Computed values

compound, case, functional, remark, result
interstitial F in amorphous InGaZnO4 of low density (4.75 g/cm³), "Fermi level at the conduction band minimum, against ½F2", r2SCAN, a learned potential made the glass; not checked against measurements, site-to-site standard deviation of the formation energy in charge state -1 0.15 eV
V_O containing one H in amorphous In_4Ga_1Sn_1O_x, "EF at the CBM, chemical potentials referenced to ½O2 and ½H2", DD-PBE0, a learned potential made the glass; not checked against measurements, site-to-site standard deviation of the formation energy in charge state +1 0.37 eV
F dopant at the O site of amorphous In-Zn-O with cation ratio In:Zn = 2:1, "EF at the CBM, chemical potentials referenced to ½F2 and ½O2", HSE06 (relaxed in HSE06), a learned potential made the glass; not checked against measurements; some sites trap no further electrons, site-to-site standard deviation of the formation energy in charge state +1 0.25 eV
Cl dopant at the O site of amorphous Ga-Zn-O with cation ratio Ga:Zn = 1:2, "EF at the CBM, chemical potentials referenced to ½Cl2 and ½O2", r2SCAN, a learned potential made the glass; not checked against measurements, site-to-site standard deviation of the formation energy in charge state +1 0.33 eV
H_O in a-InYO (In:Y = 5:1), "EF at the CBM, chemical potentials referenced to ½O2 and ½H2", HSE06 (relaxed in HSE06), "a learned potential made the glass; not checked against measurements; some of its traps are shallow in r2SCAN, and may ionise in a larger cell", site-to-site standard deviation of the formation energy in charge state -1 0.38 eV
a-Ga-Zn-O (Ga:Zn = 5:1) containing an O_i defect, "EF − E_CBM = 0, Δμ = 0 with respect to ½O2", HSE06 (relaxed in HSE06), "a learned potential made the glass; not checked against measurements, and a related check on crystals missed", site-to-site standard deviation of the formation energy in charge state 0 0.24 eV; site-to-site standard deviation of the formation energy in charge state -1 0.32 eV; site-to-site standard deviation of the formation energy in charge state -2 0.38 eV
interstitial H in amorphous In2O3 (in cells of 150 atoms), "Fermi level at the conduction band minimum, against ½H2", DD-PBE0, "a learned potential made the glass; not checked against measurements; some of its traps are shallow in r2SCAN, and may ionise in a larger cell", site-to-site standard deviation of the formation energy in charge state -1 0.75 eV
a-Ga-Zn-O (Ga:Zn = 2:1) containing an O_i defect, "EF − E_CBM = 0, Δμ = 0 with respect to ½O2", HISS, "a learned potential made the glass; not checked against measurements, and a related check on crystals missed", site-to-site standard deviation of the formation energy in charge state 0 0.23 eV; site-to-site standard deviation of the formation energy in charge state -2 0.47 eV